Simulation summary

crystal  space group  system  method  result
CuB6Se2  C2/c  -  HSE06  theoretical least direct gap 1.63 eV
ScTiV2  Fm-3m  start: r²SCAN  G0W0@r²SCAN  lifetime of electrons at 2 eV by G0W0 6.3 fs; inelastic mean free path of electrons at 2 eV by G0W0 1.2 nm; lifetime of holes at 2 eV by G0W0 2.4 fs; inelastic mean free path of holes at 2 eV by G0W0 0.7 nm; inelastic mean free path of electrons at 5 eV by G0W0 0.3 nm
Co3 N11 Ti15  P4/mmm, No. 123  -  r2SCAN  density 5.68 g/cm³; energy above competing phases 25 meV/atom; cohesive energy 6.30 eV/atom; states at Fermi level 0.40 per eV per atom
Cu1 Pr2 Sn4  Pnma, No. 62  -  PBEsol  shear modulus 37 GPa; Young's modulus 95 GPa
As1 Ga1 La1 O2 Sb1 Sr1 Zn1  R3m, No. 160  -  r²SCAN+rVV10  formation energy -1.81 eV per atom
In5 Na1 Te8 (1 1 0)  I4̄m2, No. 119  -  r²SCAN+rVV10  surface energy 0.42 J/m²
Bi1 F6 Sb1  Pmn2₁, No. 31  -  r2SCAN  formation energy -2.52 eV per atom
O4 Sb1 Sc1  Pnc2, No. 30  -  r2SCAN  density 5.50 g/cm³; energy above competing phases 8 meV/atom; cohesive energy 5.54 eV/atom